Simulation summary

| Formula | Space group | System | Theory | Remark | Result |
|---|---|---|---|---|---|
| pristine (001) facet of monoclinic-phase ZrO$_2$ | - | ordered monolayer of the phosphonic acid C6H7O3P (R-PO(OH)2 → RPO3H* + H*, R = phenyl, H* on a surface anion), packing density 2.48 molecules/nm², 2 per supercell | rev-vdW-DF2 | this kind of calculation missed its lab check; such changes were mostly too negative; the surface may rebuild to a lower form; protons moved, so the layer isn't quite the equation's product; includes a rearrangement of the surface | work function change upon coating (vacuum level shift, no band bending) -2.00 eV |
| reaction AlH3(N(CH3)3)* → AlH3* + N(CH3)3* on Al/Ni-terminated NiAl(110) precovered with 2.1 PF3 per nm² | - | supercell area of 0.94 nm² | optB88-vdW//rev-vdW-DF2 | the same calculation in rev-vdW-DF2 missed its lab check on clean surfaces' barriers; only an estimate, as no saddle converged; the clean surface's value is doubtful | difference in gas-referenced transition-state energy between the covered and clean surfaces (covered − clean) -0.18 eV |
| β-Si$_3$N$_4$(0001) (NH$_2$: 6.0 nm⁻², NH: 6.0 nm⁻²) | - | band of the rock of NH2 bonded to Si (2 modes per cell) at the reacting site after the step N-H* + Si(nPr)(OMe)3 → N-Si(nPr)(OMe)2* + MeOH, 1.5 nm² surface cell | r²SCAN+rVV10 | not checked against measurements; the product may have lower forms | absolute IR intensity A per cell (E-field perpendicular to the surface) 21 km/mol |
| aminated monoclinic HfO2(001), with 3.8 bridging NH2 and 3.8 bridging OH per nm² | - | W atom (in C6O6W; bonded to 6 C) of reacted W(CO)6 (turned into C6H2NO6W (with NH2 from the slab, on Hf)), coverage 0.95 per nm² | HSE06 ΔSCF on r²SCAN+rVV10 geometries | its lab check passed, but had no case like this; the surface is metastable, as it has a lower form; its calibration, in a metal, may not carry over; other products may be lower; less sure for a transition metal in a compound | W 4f7/2 BE (vs. E$_{vac}$ of the adsorbate-free surface, one-point calibration to experiment) 35.64 eV |
| an intermediate of the gas-phase ligand exchange InH2Cl + BH3 → InH3 + BH2Cl | - | singlet, with both the old and the new bonds | r²SCAN-D4//ωB97X-D3(BJ) | not checked against measurements | relative enthalpy ΔH at 298 K (isolated reactants taken as zero) -93.6 kJ/mol |
| interstitial Rh solute atom in hydrogenated amorphous silicon carbonitride SiCN:H (21% H) | - | charge state +1, E$_F$ at midgap, averaged over the lowest-energy site of each cell | r²SCAN+rVV10 on r²SCAN geometries | not checked against measurements; the glass is a bond-switching model; the guest binds to a flaw of the glass in some cells; the glass settled further in some cells | solution energy relative to bulk Rh 0.31 eV; insertion energy relative to an isolated Rh atom -5.48 eV |
| aqueous-phase [ZnI$_2$(H$_2$O)$_2$] | - | tetrahedral geometry, singlet state | ωB97M-V/SMD//B3LYP-D4 with 12 explicit outer waters | - | net IAO charge on the outer-sphere waters 0.27 e |
| β-gallium oxide | C2/m, monoclinic | Fe on the Ga site complexed with F on the O site, charge 0, spin 2, on the O site with 3 Ga at a mean 1.91 Å and the Ga site with 6 O at a mean 2.00 Å, about C1 symmetry, nucleus: Ga with 4 O at 1.81 to 1.86 Å, 3.37 Å from the atom with the most spin | r²SCAN on HSE06 geometries | - | e²qQ/h for ⁶⁹Ga 17.1 MHz; Voronoi atomic spin population ρ 0.007 electrons |
| a-Ga-Zn-O (cation ratio Ga:Zn = 2:1) | - | Ga atom (neighbours O at 1.83, 1.85 and 1.86 Å; H at 1.59 Å; nearest metal Ga at 2.87 Å; 1.59 Å from the defect) at an O vacancy holding two H (charge +2; as one H on metal and a hydroxyl; the missing O was bonded to 2 Ga and 1 Zn; nearest metals Ga at 1.7 Å, Zn at 2.0 Å, Ga at 2.5 Å, Zn at 2.9 Å and Ga at 3.1 Å) | LAK on r²SCAN geometries | such values missed their lab check; a learned potential made the glass; includes a lasting rearrangement of the glass; the sign means little, as η is near 1 | C_Q (e²qQ/h) of ⁷¹Ga 9.8 MHz; η$_Q$ 0.91 |
| interstitial O near the a-HfO$_2$/a-In$_3$GaZn$_2$O$_8$ interface | - | z = 5.1 Å into a-HfO$_2$ (z = 0 at interface 1), bonding neighbors: q = 0, 2 Hf + 1 O, and q = -2, 3 Hf | HSE06 | one site in one model; a metastable level; includes a wider rearrangement of the stack; this method missed its lab check; includes rebonding | configuration-coordinate difference ΔQ between the 0 and -1 charge states 15.8 amu^½ Å |
| diamond(111), with one H on each top C atom | - | ordered monolayer of the alkyne C12H5F17 (C-H* + R-C≡CH → C-CH=CHR*, R = 1H,1H,2H,2H-perfluorodecyl), 2.61 molecules per nm², 1 per cell | rev-vdW-DF2 | this kind of calculation missed its lab check; such tilts were far too large | chain tilt with respect to the substrate normal 51 ° |
| ligand-exchange pathway from NbF$_5$ + In(CH$_3$)$_3$ to Nb(CH$_3$)F$_4$ + In(CH$_3$)$_2$F in the gas phase | - | - | transition-state theory with Eckart tunneling on PW6B95-D3(BJ)//ωB97X-D3(BJ) | not checked against measurements; in ωB97M-V at 300 °C it's limited by the products' separation, so only an upper bound; overstated, as the saddle lies below the reactants | log10 of the bimolecular rate constant in cm³/(molecule·s) at 100 °C (high-pressure limit) -14.1; log10 of the bimolecular rate constant in cm³/(molecule·s) at 200 °C (high-pressure limit) -13.0; log10 of the bimolecular rate constant in cm³/(molecule·s) at 300 °C (high-pressure limit) -12.3; log10 of the bimolecular rate constant in cm³/(molecule·s) at 400 °C (high-pressure limit) -12.0 |